Calculated properties

| Compound | Space group | Method | Remark | Heat of formation [eV/atom] | experiment |
|---|---|---|---|---|---|
| Sc4As3Se | #65 | PBEsol | - | -1.53 | - |
| ordered Ba0.5Sr0.5Te | #160 | MACE-MPA-0 (machine-learned potential) | - | -1.73 | - |
| PbPtS2Se2 | #44 | PET-OMat-S (machine-learned potential) | - | -0.21 | - |
| NaAgS | F-43m | PBEsol | - | -0.54 | - |
| NiInSn | #46 | PET-OMat-S (machine-learned potential) | - | -0.14 | - |
| Sr2Cu2GeSi | P4mm | PBEsol | - | -0.39 | - |
| NbZn2 | #191 | MS-PBEl | - | -0.06 | - |
| ZrSi | #225 | RPA@r2SCAN | - | -0.65 | ZrSi (phase not stated): formation enthalpy -148 kJ/mol |
| WNb3C3 | R3m | HSE06 | - | -0.51 | - |
| MgHg2Be3S6 | #8 | r²SCAN | - | -0.91 | - |
| Ti3Ru | #71 | SCAN | - | -0.48 | - |
| Mg4ZnS2Te3 | #160 | r²SCAN | - | -1.14 | - |
| In4GaP4As | #44 | SOGGA | - | -0.18 | - |
| Ag2ZnBr4 | #82 | r²SCAN | - | -0.80 | - |
| MgTl2SiTe4 | #121 | PET-OMat-S (machine-learned potential) | - | -0.41 | - |
| Sc4AgZn | #123 | LDA | doubtful: it includes the strain energy of another functional's geometry | -0.16 | - |
| MgSO4 | Pmn21 | r2SCAN+D4 | doubtful: it includes the strain energy of another functional's geometry | -2.21 | MgSO4 (orthorhombic): formation enthalpy -2.2079 eV/atom (298 K) |
| Mg2HfRh4In | #123 | WC | doubtful: it includes the strain energy of another functional's geometry | -0.71 | - |
| ordered Mo0.75W0.25Te2 | #187 | LDA | doubtful: it includes the strain energy of another functional's geometry | -0.15 | - |
| Ag4Hg | #71 | HSE06 | - | -0.01 | - |
| RbKLi2Se2 | #99 | WC | - | -1.21 | - |
| Ca2Ag2Al | #71 | r2SCAN+SOC | - | -0.34 | - |
| Y2PtAg | Fm-3m | optPBE-vdW | - | -0.84 | - |
| LiNbS3 | #161 | MS2 | - | -0.94 | - |